- wurtzite ZnO [P6_3mc, #186], Sn–vacancy complex (Sn_Zn–V_Zn), charge +1, spin 1/2, about C1 symmetry, nucleus: Zn with 4 O at 1.93 to 2.00 Å, 2.0 Å from the atom with the most spin: DFT-HSE06 quadrupole coupling constant of ⁶⁷Zn 17.9 MHz, ηQ 0.42, atomic spin population (Voronoi partitioning) 0.005 electrons, l = 0 projected spin population in the atom's PAW sphere -0.005 electrons, p-orbital spin population in the atom's PAW sphere -0.006 electrons, d-projected spin magnetization within the atom's PAW sphere 0.016 electrons
- InGaZnO4 [P2/m], F on O's site next to N on O's site, Ga and Zn ordered in rows, charge +1, spin 1/2, on the O site with 2 Ga and 2 Zn at a mean 2.03 Å and the O site with 3 In and 1 Zn at a mean 2.12 Å, about Cs symmetry, nucleus: Zn with 3 O at 1.94 to 2.15 Å, 1 N at 1.95 Å and 1 F at 2.20 Å, 1.95 Å from the atom with the most spin: PBEsol on HSE06 geometries quadrupole coupling constant of ⁶⁷Zn 27.6 MHz, atomic spin population (Voronoi partitioning) 0.011 electrons